Computed values

MgCa₂O₃ (#164); NEVPT2; Ni²⁺ ³T_2 absorption band energy 0.918 eV; ³T1(F) crystal-field transition energy of divalent nickel 1.56 eV; E(³T_1(P)) of Ni²⁺ 3.19 eV
HfMgO₃ (#161); NEVPT2; Ni²⁺ ³T_2 absorption band energy 1.009 eV; ³T1(F) crystal-field transition energy of divalent nickel 1.71 eV; E(³T_1(P)) of Ni²⁺ 3.30 eV
Al₂₂Mg₇O₄₀ (#8); NEVPT2; Ni²⁺ ³T_2 absorption band energy 1.334 eV; ³T1(F) crystal-field transition energy of divalent nickel 2.25 eV; E(³T_1(P)) of Ni²⁺ 3.78 eV
MgSO4 (Cmcm); NEVPT2; Ni²⁺ ³T_2 absorption band energy 0.824 eV; ³T1(F) crystal-field transition energy of divalent nickel 1.45 eV; E(³T_1(P)) of Ni²⁺ 3.13 eV
β-MoMgO₄; NEVPT2; Ni²⁺ ³T_2 absorption band energy 0.972 eV; ³T1(F) crystal-field transition energy of divalent nickel 1.65 eV; E(³T_1(P)) of Ni²⁺ 3.28 eV